Computed values

Within PBE, Rb3CoSi4 in Pmmn, orthorhombic is found to have a maximum local spin moment of 1.040 μ_B.
Within PBE, Sc3Ni4Ge2Si2 in Immm, orthorhombic is found to have a maximum local spin moment of 0.000 μ_B.
KNiF3 in I4/mcm was studied in r²SCAN (remark: not the ground state), where its maximum local spin moment equals 1.744 μ_B. When KNiF3 (cubic, Pm-3m) is measured, the ordered moment is 2.2 μB (for Ni, 4.2 K).
A two-dimensional crystal of CrOI was studied in PBE (remark: not the ground state), where its maximum local spin moment equals 2.919 μ_B.